Experimentally, TiAl (tetragonal P4/mmm) has a = 2.826, c = 4.074 Å (phase in multiphase Dy-doped Ti-Al alloy, XRD Rietveld refinement). Experimentally, TiAl (γ, P4/mmm) has a density of 3.7 g/cm³.
Q: What does PBEsol give for gamma-titanium aluminide?
A: The unit cell dimension a is 2.794 Å, the lattice parameter c is 4.041 Å, the crystallographic density D$_{x}$ is 3.939 g/cm^3, the mean nearest-neighbour distance is 2.794 Å, the shortest Al–X distance (X in the first shell) is 2.794 Å and the distance from Al to its farthest first-shell neighbor is 2.826 Å.

Q: What does PBEsol give for ordered Ga$_{0.5}$Al$_{0.5}$P in #156 (+1% uniaxial strain along [0001])?
A: The unit cell dimension a is 3.840 Å, the lattice parameter c is 6.396 Å, the crystallographic density D$_{x}$ is 3.226 g/cm^3, the mean nearest-neighbour distance is 2.362 Å, the shortest Ga–X distance (X in the first shell) is 2.363 Å and the distance from Ga to its farthest first-shell neighbor is 2.378 Å.

Q: What does PBEsol give for MgAgSb in F-43m (at 1.5 GPa)?
A: The unit cell dimension a is 6.426 Å, the crystallographic density D$_{x}$ is 6.357 g/cm^3, the mean nearest-neighbour distance is 2.782 Å, the shortest Mg–X distance (X in the first shell) is 2.782 Å, the distance from Mg to its farthest first-shell neighbor is 2.782 Å and the ΔV/V$_{0}$ is -2.092 %.

As measured, Nb (Im-3m) has a = 3.294 Å and a density of 8.6 g/cm³ (bcc, 293 K).
Task: estimate the PBEsol result for body-centered cubic niobium metal.
Answer: unit cell dimension a 3.269 Å, crystallographic density D$_{x}$ 8.832 g/cm^3, mean nearest-neighbour distance 2.831 Å and avg. distance from Nb to its 8 NNs 2.831 Å